Computed values

Within r2SCAN with HSE06 band edges, Ta on W's site in Rb2WO4 in C2/m (remark: further charges may be stable) is found to have a free-to-bound emission linewidth at 300 K (electron capture in charge state 0) of 0.58 eV.
Within r2SCAN with HSE06 band edges, nitrogen replacing phosphorus in HgP2 in Pna2_1 (Wyckoff 4a (0.01, 0.73, 0.15), at the chemical potential limit that most favors the defect) (remark: further charges may be stable) is found to have a formation energy at the VBM for charge state +2 of 2.36 eV, a formation energy at the VBM for charge state +1 of 2.03 eV and a formation energy at the VBM for charge state 0 of 1.87 eV.
P on Ge's site in 4H-Ge in P63/mmc (site 4f at 1/3 2/3 0.16, in the growth that favours it most) was studied in r2SCAN with HSE06 band edges, where its energy of defect formation with the Fermi level at the gap centre equals 0.53 eV.
Within r2SCAN with HSE06 band edges, the hydrogen interstitial in Sr2GeO4 in Fddd (growth conditions most conducive to defect formation) (remark: further charges may be stable) is found to have a formation energy at the VBM for charge state +1 of -1.95 eV and a formation energy at the VBM for charge state -1 of 6.02 eV.
Fe in dilute solid solution in zinc blende HgSe in F-43m was studied in r2SCAN+rVV10 (remark: it replaces Hg; with a chemical potential of -0.46 eV for the replaced atom), where its heat of solution with respect to the pure elemental solute equals -0.38 eV.
Lanthanum replacing strontium in SrCuSeF in P4/nmm was studied in r2SCAN with HSE06 band edges (remark: further charges may be stable), where its unpaired electron count at charge +1 equals 0.00 and its unpaired electron count at charge 0 equals 1.
The (011) surface of Y4Al2O9 in P21/c (ending in half a plane of O over half a plane of O and Al, from the bulk band edges) was studied in r2SCAN, where its ionization potential equals 6.55 eV.
A substitutionally disordered alloy of Cu2Hg0.25Fe0.75SiS4 in Pmn2_1 was studied in r2SCAN, where its average sphere-integrated spin moment magnitude per Fe atom equals 3.22 μ_B.
Within HSE06, the complex formed by the hydrogen interstitial and tin replacing gallium in InGaZnO4 in P2/m (ordered alloy) is found to have a pair binding energy for EF at the VBM (> 0 is attractive) of -0.44 eV, a pair binding energy for EF at midgap (> 0 is attractive) of -0.44 eV, a pair binding energy for EF at the CBM (> 0 is attractive) of -0.17 eV and a pair binding energy for neutral defects (> 0 is attractive) of -0.17 eV.
The (001) face of Bi4CoAl7O18 in P2 (terminated by Bi (out of BiAl), with 2 O, Al (out of BiAl), O, O and CoAlO beneath, from the bulk band edges) was studied in HSE06, where its E_vac − E_CBM equals 2.36 eV.
Within r2SCAN with HSE06 band edges, samarium replacing lead in Li8PbO6 in R-3 (growth conditions most conducive to defect formation) (remark: further charges may be stable) is found to have an energy of defect formation with the Fermi level at the gap centre of 1.34 eV.
The (010) face of Ca3Ag4In2 in C2/m (Ca3Ag4In2-terminated, with Ca3Ag4In2 beneath) was studied in r2SCAN, where its displacement of surface silver atoms away from the middle of the slab equals -0.07 angstrom and its displacement of surface indium atoms away from the middle of the slab equals 0.09 angstrom.
Within r2SCAN, the (001) face of BaRh2Si9 in C2/c (Si-terminated, with 2 Si beneath) is found to have a direction-averaged surface stress (tensile positive) of 0.4 N/m.
A substitutionally disordered alloy of Sr0.35Ba0.65WO4 in I4_1/a was studied in HSE06, where its calculated bandgap energy equals 6.25 eV.
Thulium replacing gold in K2AuP in Cmcm was studied in r2SCAN+rVV10 with HSE06 band edges, where its ZPL (h⁺ capture at q = 0) equals 0.84 eV, its Franck-Condon shift dFC for capture of a hole by a center of charge 0 equals 0.18 eV, its vertical emission energy for radiative hole capture by the 0 state equals 0.66 eV and its emission linewidth at 300 K for hole capture by the 0 charge state equals 0.23 eV.
Within r2SCAN, the (110) surface of Co4Ga in I4/m (ending in half a plane of Ga over Co) is found to have a magnetization integrated within the sphere around each topmost Co atom of 2.00 μ_B.